optB88-vdW//rev-vdW-DF2 run on dissociation of adsorbed CH₃CH₂I into adsorbed CH₃CHI and H on Mo(110) at an EtCp precoverage of 2.3 nm⁻², supercell area of 1.75 nm² (remark: the same calculation in rev-vdW-DF2 missed its lab check on clean surfaces' barriers; the clean surface's value is doubtful; a reactant or product has no intact minimum; the clean surface's cell may differ in width; further bonds break past the saddle) finished: transition-state destabilisation relative to the clean surface, both energies referenced to the gas (positive = less stable) = 1.29 eV